DFT results

When ZrIr2As2 [I4/mmm] is calculated with r²SCAN (remark: without LO-TO splitting), the highest optical phonon frequency at Γ is 282 cm^-1.
We ran SevenNet-0 (machine-learned potential) on Ga4Al2PSb5 [P3m1] (remark: without LO-TO splitting) and found that its highest optical phonon frequency at Γ is 319 cm^-1.
We ran GGA-PBEsol on CeCoGe<sub>3</sub> [I4mm] (under uniaxial strain of +1% in the [100] direction, other dimensions fixed) (remark: without LO-TO splitting) and found that its highest optical phonon frequency at Γ is 312 cm^-1.
We ran GGA-PBEsol on AgCu<sub>2</sub>Bi [Pmmn] (remark: without LO-TO splitting) and found that its highest optical phonon frequency at Γ is 207 cm^-1.
We ran GGA-PBEsol on Sc<sub>2</sub>RuPd [P4/mmm] (using the Sc<sub>2</sub>RuNi cell parameters) (remark: doubtful: differences from other cells or methods may come from unequal k-meshes, smearings or other settings; without LO-TO splitting) and found that its highest optical phonon frequency at Γ is 353 cm^-1.
When Cu<sub>2</sub>ZrP<sub>2</sub> [P-3m1] ([0001] axis strained uniaxially by +3%) is calculated with HSE (remark: without LO-TO splitting), the highest optical phonon frequency at Γ is 329 cm^-1.
When Pd<sub>2</sub>PtSn [P4/mmm] (-4.5% equibiaxial strain in (001)) is calculated with GGA-PBEsol (remark: without LO-TO splitting), the highest optical phonon frequency at Γ is 239 cm^-1.
We ran PET-OMat-S (machine-learned potential) on Ag2CdSnS4 [Pm] (+1.5% uniaxial strain along [100]) (remark: without LO-TO splitting) and found that its highest optical phonon frequency at Γ is 323 cm^-1.
When Mg2Ge [P4/nmm] is calculated with PET-OMAD-S (machine-learned potential) (remark: without LO-TO splitting), the highest optical phonon frequency at Γ is 305 cm^-1.
We ran r²SCAN on cubic magnesium dioxide ([001] axis strained uniaxially by -3%) (remark: without LO-TO splitting) and found that its highest optical phonon frequency at Γ is 917 cm^-1.
When YSi2Ge2 [P-3m1] is calculated with GGA-PBEsol (remark: without LO-TO splitting), the highest optical phonon frequency at Γ is 302 cm^-1.
When B2 CoFe (-3% equibiaxial strain in (111)) is calculated with HSE (remark: without LO-TO splitting), the highest optical phonon frequency at Γ is 312 cm^-1.
When HfMn<sub>2</sub>Pt<sub>9</sub> [P-3m1] is calculated with PET-OMat-S (machine-learned potential) (remark: without LO-TO splitting), the highest optical phonon frequency at Γ is 215 cm^-1.
We ran r²SCAN on Rb<sub>4</sub>OBr<sub>2</sub> [I4/mmm] (remark: without LO-TO splitting) and found that its highest optical phonon frequency at Γ is 250 cm^-1.
When MgSiF6 [Fm-3m] is calculated with SevenNet-0 (machine-learned potential) (remark: without LO-TO splitting), the highest optical phonon frequency at Γ is 714 cm^-1.
When K2ScSbTe3S [Pm] is calculated with GGA-PBEsol (remark: without LO-TO splitting), the highest optical phonon frequency at Γ is 242 cm^-1.